Computed values

[r2SCAN] B4 ZnO, Li_Zn, charge -1, C3v symmetry, atom: the defect's Li, with 4 O as neighbours: ω_E (stiffest axis, all other atoms clamped) = 441 1/cm, middle principal Einstein frequency of the atom with the rest of the lattice held fixed = 437 1/cm, Einstein-oscillator wavenumber ν̃_E for one atom vibrating along its axis of smallest force constant in an otherwise rigid lattice = 424 1/cm
[r2SCAN] o-HfO2 (space group Pca2_1), Si_Hf–V_Hf center, charge -4, C1 symmetry, atom: the defect's Si, with 4 O and 1 Hf as neighbours: ω_E (stiffest axis, all other atoms clamped) = 763 1/cm, middle principal Einstein frequency of the atom with the rest of the lattice held fixed = 602 1/cm, Einstein-oscillator wavenumber ν̃_E for one atom vibrating along its axis of smallest force constant in an otherwise rigid lattice = 491 1/cm